Computed values

Crystal & Symmetry & System & Functional & Result \\
\hline
CdMgSSe & P3m1 & -1.2% equibiaxial strain in (10-10) & vdW-DF-cx & E_strained − E_unstrained 1.492 meV per atom; average in-plane normal stress (+ tensile, − compressive) -0.778 GPa \\
perovskite potassium trifluoronickelate & Pm-3m & +0.8% equibiaxial strain in (001) & CHGNet 0.3.0+D3(BJ) (machine-learned potential) & E_strained − E_unstrained 0.582 meV per atom; average in-plane normal stress (+ tensile, − compressive) 0.760 GPa \\
Cu3Pt & C2/m & -2.25% biaxial (100) strain at constant perpendicular cell length & MACE-MPA-0 (machine-learned potential) & E_strained − E_unstrained 16.84 meV per atom; average in-plane normal stress (+ tensile, − compressive) -9.867 GPa \\
Sr2MgWO6 & I4/m & +0.8% uniaxial strain along [001] & PET-OMat-S (machine-learned potential) & E_strained − E_unstrained 0.412 meV per atom; σ (uniaxial, tension positive) 1.292 GPa \\
B2NAs & P-4m2 & -1% equibiaxial strain in (110) & GFN1-xTB (tight binding) & E_strained − E_unstrained 2.706 meV per atom; average in-plane normal stress (+ tensile, − compressive) -4.586 GPa \\
InAlPAs & R3m & -0.8% equibiaxial strain in (11-20) & PET-OMat-S (machine-learned potential) & E_strained − E_unstrained 1.247 meV per atom; average in-plane normal stress (+ tensile, − compressive) -1.029 GPa \\
GeSiN2 & R3m & -1% equibiaxial strain in (0001) & MACE-MPA-0+D3(BJ) (machine-learned potential) & E_strained − E_unstrained 2.538 meV per atom; average in-plane normal stress (+ tensile, − compressive) -3.144 GPa \\
wurtzite cadmium monosulfide & P6_3mc & +1.5% equibiaxial strain in (0001) & SevenNet-0 (machine-learned potential) & E_strained − E_unstrained 2.856 meV per atom; average in-plane normal stress (+ tensile, − compressive) 1.136 GPa \\